non-crystalline HfO2 carrying 6.7 OH per nm² of surface, surface Hf atom (bonded to 5 O, and to O and Cl of the adsorbate; 3.0 Å below the adsorbate-free surface's top heavy atom) beside reacted SOCl2 (split into ClO2S (with O from the slab, on Hf) and Cl (on Hf)), surface concentration Γ = 0.84 nm⁻² | HSE06 ΔSCF on r²SCAN+rVV10 geometries (remark: its lab check passed, but had no case like this; one small patch, and a learned potential made the glass; its calibration, in a metal, may not carry over; other products may be lower; less sure for a transition metal in a compound) | Hf 4f7/2 core ionization energy (relative to the vacuum level of the surface with no adsorbate, calibrated using one experimental peak) 21.10 eV